Formula; Space group; Theory; Remark; Highest-frequency Γ mode without LO–TO splitting [1/cm]
Ca3NF3; P2_1/m; PET-MAD-S 1.6 (machine-learned potential); without LO-TO splitting; 507